Simulation summary

| Formula | Case | Functional | Remark | A_iso(¹⁷⁷Hf) [MHz] | Axial hyperfine constant b of hafnium-177 with A∥ = a + 2b [MHz] |
|---|---|---|---|---|---|
| monoclinic HfO₂ | lanthanum substituting for hafnium (La_Hf), charge +2, spin 3/2, about C1 symmetry, nucleus: Hf with 7 O at 2.00 to 2.31 Å, 6.61 Å from the atom with the most spin | DD-PBE0 on HSE06 geometries | a lower, rearranged state exists; the isotropic part lacks core polarization | -7.65 | 0.40 |